{"compound": "PtCuAl6", "space_group": "P4/mmm", "method": "DFT (r2SCAN)", "average volume per atom [Å³ per atom]": 14.7}
{"compound": "TiNi4Ga", "space_group": "Cmmm", "method": "SevenNet-0 (machine-learned potential)", "enthalpy of formation [eV/atom]": -0.27}
{"compound": "Au2SnGeTe4", "space_group": "Fmm2", "method": "DFT-PBEsol", "remark": "without LO-TO splitting", "top zone-centre optical mode [cm^-1]": 213}
{"compound": "Zn2AlBiO6", "space_group": "R3", "system": "-2% biaxial strain in the (11-20) plane", "method": "DFT (r2SCAN)", "static dielectric constant": 14.6}
{"compound": "TiNb2N", "space_group": "P4/nmm", "system": "constrained to the HfNb2N lattice", "method": "hybrid DFT (HSE06)", "remark": "without LO-TO splitting", "top zone-centre optical mode [cm^-1]": 633}
{"compound": "CsKTeBr4I2", "space_group": "I-4m2", "method": "optPBE-vdW", "orientationally averaged effective hole mass (harmonic average) [m0]": 1.141, "max. Γ phonon freq. (computed cell) [cm^-1]": 180.9}
{"compound": "RhPd", "space_group": "P-6m2", "method": "HSE12", "remark": "doubtful: a missing or small moment may come from starting with too little spin, or none", "DOS within ~0.2 eV of EF [states/eV per atom]": 0.828, "average Fermi velocity [10⁵ m/s]": 5.724}
{"compound": "Ga5Al2SbAs6", "space_group": "R3m", "system": "uniaxial strain ε = +1% along [11-20]", "method": "MACE-MPA-0 (machine-learned potential)", "min. optical phonon freq. at Γ (imag. as negative) [cm^-1]": 29.08}
{"compound": "Mg3Hg2ZnS6", "space_group": "P3m1", "system": "constrained to the Cd3Hg2ZnS6 lattice", "method": "hybrid DFT (HSE06)", "average distance from each atom to its closest neighbor [angstrom]": 2.503, "mean distance d_avg of the 4 nearest atoms from the Mg site [angstrom]": 2.508}
{"compound": "BaTlO6I", "space_group": "P312", "method": "r2SCAN+D3(BJ)-ATM", "remark": "without LO-TO splitting", "top zone-centre optical mode [cm^-1]": 691}
{"compound": "Al3NPAs", "space_group": "Imm2", "method": "DFT (r2SCAN)", "remark": "without LO-TO splitting", "top zone-centre optical mode [cm^-1]": 535}
{"compound": "CaNi2Si", "space_group": "P63/mmc", "method": "DFT (r2SCAN)", "ρ(300 K) [μΩ·cm]": 11.6}
{"compound": "PbZnSSe", "space_group": "P3m1", "method": "DFT (r2SCAN)", "average volume per atom [Å³ per atom]": 25.5}
{"compound": "SrCaRuH6", "space_group": "F-43m", "method": "WC", "remark": "doubtful: it includes the strain energy of another functional's geometry", "mixing enthalpy with respect to Fm-3m Sr2RuH6 and Fm-3m Ca2RuH6 [meV/atom]": 10.88}
{"compound": "InBP2", "space_group": "Pmc21", "system": "on the lattice of GaBP2", "method": "DFT (r2SCAN)", "average distance from each atom to its closest neighbor [angstrom]": 2.053, "mean distance d_avg of the 4 nearest atoms from the In site [angstrom]": 2.406}
{"compound": "Ga3AlP2Sb2", "space_group": "R3m", "system": "uniaxial strain ε = +1.2% along [11-20]", "method": "PET-OMAD-S (machine-learned potential)", "average volume per atom [Å³ per atom]": 24.4}